SiCl₃N(CH₃)₂_ad → SiCl₂N(CH₃)₂_ad + Cl_ad on IrSi (011) (Si-terminated, axes b < a < c)
functional: optB88-vdW//rev-vdW-DF2
remark: not checked against measurements
reaction energy relative to isolated adsorbed species, without coadsorbate interactions: -1.82 eV

amorphous Al2O3 with 7.2 OH per nm², reaction [C2F3O2]* + Mo(CO)6 → [C2F3O2]Mo(CO)5* + CO at a full inhibitor layer of CF3COOH (bound by CF3COOH + OH* → C2O2F3* + H2O; 3.6 per nm²), 1.11 nm² cell
functional: r2SCAN+rVV10
remark: not checked against measurements; one patch of a glass that a learned potential made; the slab has a lower form
final-state energy with products adsorbed, relative to reactants at infinite separation: 0.50 eV